Computed values

Compound	Functional	Hf-N separation at the saddle point for the dissociating bond [Å]	Imaginary frequency of the transition state (magnitude, rigid slab) [cm⁻¹]	net Bader charge on the adsorbate in the activated complex [e]	Change in forward activation energy on including zero-point energy [eV]
reaction Hf(N(CH3)2)3N* → Hf(N(CH3)2)3* + N* on Hf/N-terminated HfN(100)	rev-vdW-DF2	2.89	70	-1.58	-0.05